Compound, Symmetry, System, Method, Remark, Result, measured
trigonal AlSrGeH, P3m1, (10-10) in-plane biaxial strain of +1%, SevenNet-0 (machine-learned potential), -, min. optical phonon freq. at Γ (imag. as negative) 80.42 cm^-1, -
MgPbBi2, P4/mmm, -, rSCAN, -, electronic DOS in a window of about ±0.2 eV centered on the Fermi energy 0.446 states/eV per atom; average Fermi velocity 9.039 10⁵ m/s, -
Ga3Al3N5P, Pmm2, -1.5% uniaxial strain along [010], LDA, -, electronic DOS in a window of about ±0.4 eV centered on the Fermi energy 0.047 states/eV per atom, -
orthorhombic yttrium molybdenum nitride (YMoN3), Ama2, -, LDA, -, volume 13.9 Å3/atom, -
triclinic CuV2O6 (copper metavanadate), P-1, -1% [001] uniaxial strain, HISS, -, theoretical band gap 4.37 eV, -
orthorhombic intermetallic EuCd, Pnma, -, PBEsol, -, bulk modulus B 29 GPa, -
monoclinic C2H5NO2, P21, P = 4 GPa, mBEEF, doubtful: it includes the strain energy of another functional's geometry, enthalpy relative to the P31 phase 0.930 meV atom⁻¹, -
orthorhombic C5H5BrClN, Pca21, P = 1.5 GPa, PBEsol+D3, -, effective mass of electrons 3.69 m_e, -
trigonal molybdenum silicide (Mo2Si), P-31m, (0001) in-plane biaxial strain of +1.5%, PBEsol+DMFT, -, largest lasting magnetic moment of any d shell in the paramagnetic regime 0.083 μB; largest equal-time local magnetic moment of any d shell 1.764 μB; quasiparticle mass renormalisation 1.111, -
cubic intermetallic PuSn, Fm-3m, -, LDA, not the ground state, largest local magnetic moment (spin contribution) 4.845 μB, -
hexagonal intermetallic AuNiSn, P-62m, (11-20) in-plane biaxial strain of +1.6%, HSE06, -, electronic DOS in a window of about ±0.2 eV centered on the Fermi energy 0.415 states/eV per atom, -
orthorhombic silver cadmium gallium sulfide (AgCd2GaS4), Pmn21, -, PBEsol+D3(BJ), -, theoretical band gap 0.99 eV, "optical gap = 2.15 eV (orthorhombic, 300 K)"